With CCSD(T) (Psi4, basis: def2-TZVPD), we obtain for H3Si-OH bond activation by insertion of CF2 an insertion barrier of 53.61 kJ/mol. With CCSD(T) at the basis limit, we obtain for the insertion of CFCl into H3Si-SiH3 an insertion barrier of 29.55 kJ/mol, a reaction energy of -256.92 kJ/mol and a singlet-triplet gap of the attacker of 154.64 kJ/mol. With CCSD(T) at the basis limit, we obtain for the SiH(OH) + H3Si–I insertion reaction an insertion barrier of 10.86 kJ/mol and a reaction energy of -187.86 kJ/mol. Calculations on H3CH2Si-OH bond activation by insertion of BF with ωB97M-V (PySCF) yield an insertion barrier of 24.48 kJ/mol. Calculations on the insertion of GeH2 into H3C-SiH3 with MP2 (PySCF) yield an insertion barrier of 66.17 kJ/mol. With CCSD(T) at the basis limit, we obtain for the BF + H3Si–Br insertion reaction an insertion barrier of 51.91 kJ/mol and a reaction energy of -164.54 kJ/mol. With CCSD(T) at the basis limit, we obtain for H3Si-SiH3 bond activation by insertion of GaF an insertion barrier of 200.64 kJ/mol, a reaction energy of -1.79 kJ/mol and a singlet-triplet gap of the attacker of 397.92 kJ/mol.